Computed values

Ta<sub>4</sub>FeIr<sub>3</sub> in I4/mmm, No. 139 was studied in HSE06, where its density of states within about 0.2 eV of the Fermi level equals 0.719 states/eV per atom.

Pt<sub>3</sub>CuNi<sub>4</sub> in Pmm2, No. 25 was studied in PBEsol, where its density of states within about 0.2 eV of the Fermi level equals 1.383 states/eV per atom, its spin polarisation near the Fermi level equals -59.26 %, its shear modulus (Hill average) equals 84.88 GPa, its Young's modulus (Hill average) equals 227.5 GPa, its largest spin moment on one atom equals 0.742 μB and its Poisson's ratio (Hill average) equals 0.340.

C3H3IO2 in Cmce (at 2 GPa) was studied in rVV10, where its mean electron effective mass equals 1.85 electron masses.

Within PET-OMAD-S (machine-learned potential), Cu<sub>2</sub>In<sub>4</sub>AsPSe<sub>4</sub> in C222, No. 21 is found to have a formation energy of -0.33 eV per atom.

Within PBEsol, Cd3PbTe4 in Pm-3m is found to have a volume of 28.3 Å³ per atom.

orthorhombic Sn4SSeTe2 in Cmmm was studied in PBEsol, where its formation energy equals -0.31 eV per atom.

Within HSE06, AgAuIn<sub>2</sub>S<sub>4</sub> in P222<sub>1</sub>, No. 17 is found to have a calculated band gap of 0.80 eV.

Li<sub>2</sub>CdSTe in P3m1, No. 156 (+4.5% (0001) biaxial strain) was studied in WC, where its mean electron effective mass equals 0.14 electron masses.

Within PET-OMat-S (machine-learned potential), Mn<sub>3</sub>Sn in Fm-3m, No. 225 ([001] axis strained uniaxially by -4.5%) (remark: not the ground state) is found to have an energy relative to the unstrained cell of 7.329 meV/atom and a uniaxial stress, positive in tension of -4.108 GPa.

Within rVV10, C<sub>18</sub>H<sub>10</sub>Cl<sub>2</sub>Sb<sub>2</sub> in P2<sub>1</sub>/c, No. 14 is found to have a formation energy of 0.03 eV per atom.

HfTiNi<sub>2</sub>Si<sub>2</sub> in R3m, No. 160 was studied in PBEsol, where its lowest optical phonon at the zone centre (negative if imaginary) equals 135.0 cm⁻¹.

PbNiBiF in P4/nmm (-0.75% uniaxial strain along [001]) was studied in LDA (remark: doubtful: the k-mesh, or the interpolation on it, may be too coarse), where its density of states within about 0.2 eV of the Fermi level equals 0.652 states/eV per atom.

Within PET-OMat-S (machine-learned potential), MgCuNiIn in F-43m, No. 216 is found to have a longitudinal speed of sound in a polycrystal of 4.589 km/s, a transverse speed of sound in a polycrystal of 2.375 km/s and an elastic Debye temperature of 318.7 K.

Within r2SCAN+rVV10, VRh<sub>7</sub> in P-6m2, No. 187 is found to have a formation energy of -0.19 eV per atom.

Within r2SCAN, Ru in Fm-3m, No. 225 (+0.5% (111) biaxial strain) is found to have a lattice constant a of 3.795 Å, a density of 12.29 g/cm³, a mean distance to the nearest neighbour of 2.677 Å, a shortest distance from Ru to its first shell of neighbours of 2.677 Å, a longest distance from Ru to its first shell of neighbours of 2.690 Å and a strain normal to the (111) plane of -0.262 %. Measurements on unstrained Ru (hexagonal close packed, P63/mmc) find a density of 12.2 g/cm³.

Pd<sub>2</sub>Ge<sub>3</sub> in P6<sub>3</sub>/mmc, No. 194 was studied in PET-OMAD-S (machine-learned potential), where its bulk modulus equals 117 GPa.